Simulation summary

At the r2SCAN+rVV10 level, the reaction Si-O + CH3OH → Si-OCH3 + H-O of one molecule with one Si-O bond in borophosphosilicate glass with a 3:2:14 molar ratio of boron to phosphorus to silicon (model composition Si$_{28}$B$_{6}$P$_{4}$O$_{75}$) (at the top of the reaction barrier for one typical 1.6 Å bond, first shell of attacked Si: 4 O, of departing O: 2 Si, starting angle at O 138°) (remark: the glass is a bond-switching model; a higher saddle may lie on the way) shows a partial-Hessian imaginary frequency (remaining host atoms fixed) of 774 1/cm, an interatomic distance from the attacked Si center to the leaving-group O of 1.81 Å, a distance of the molecule's oxygen atom from the attacked silicon atom of 1.87 Å, a r(O_mol···H_transferred) of 1.34 Å and an O(leaving)–H(transferred) distance of 1.12 Å.
According to r2SCAN+rVV10, the reaction Si-O + CH3OH → Si-OCH3 + H-O of one molecule with one Si-O bond in OSG (SiCOH) with one methyl group per three Si atoms (modeled as Si$_{30}$C$_{10}$O$_{55}$H$_{30}$) (at the top of the reaction barrier for one typical 1.6 Å bond, first shell of attacked Si: 4 O, of departing O: 2 Si, starting angle at O 147°) (remark: the glass is a bond-switching model; leaves out any barrier to the bond's final parting) has a partial-Hessian imaginary frequency (remaining host atoms fixed) of 611 1/cm, an interatomic distance from the attacked Si center to the leaving-group O of 1.91 Å, a distance of the molecule's oxygen atom from the attacked silicon atom of 1.79 Å, a r(O_mol···H_transferred) of 1.26 Å and an O(leaving)–H(transferred) distance of 1.15 Å.